DFT results

| formula | symmetry | method | result |
|---|---|---|---|
| calcium titanate | R3̄ | r²SCAN | nearest neighbours (Ti–O) 1.88 Å; nearest neighbours (Ca–O) 2.28 Å |
| Ba1 O8 Th1 V2 | P3̄m1 | r²SCAN | nearest neighbours (V–O) 1.64 Å; nearest neighbours (Th–O) 2.30 Å; nearest neighbours (Ba–O) 2.84 Å |
| PtAuGe3 | C2/m | r²SCAN | nearest neighbours (Pt–Ge) 2.46 Å; nearest neighbours (Au–Ge) 2.56 Å |
| Cl1 F2 Na1 Sn1 | P2₁/m | r²SCAN | nearest neighbours (Sn–F) 2.07 Å; nearest neighbours (Na–F) 2.30 Å; nearest neighbours (Na–Cl) 2.76 Å |
| CoGe13Si17P | Pm | r²SCAN | nearest neighbours (Co–P) 2.22 Å; nearest neighbours (Co–Si) 2.22 Å; nearest neighbours (Si–P) 2.29 Å; nearest neighbours (Si–Si) 2.34 Å; nearest neighbours (Ge–Si) 2.39 Å |
| Ag1 Pd1 Y1 | I4mm | r²SCAN | nearest neighbours (Y–Ag) 2.93 Å; nearest neighbours (Y–Pd) 2.95 Å |
| CsHgAl2Cl8 | R-3 | r2SCAN+rVV10 | nearest neighbours (Al–Cl) 2.15 Å; nearest neighbours (Hg–Cl) 3.00 Å; nearest neighbours (Cs–Cl) 3.59 Å |
| Ca3Cu2Ge2 | Pbcm | r²SCAN | nearest neighbours (Cu–Ge) 2.52 Å; nearest neighbours (Ca–Ge) 2.94 Å; nearest neighbours (Ca–Cu) 2.95 Å |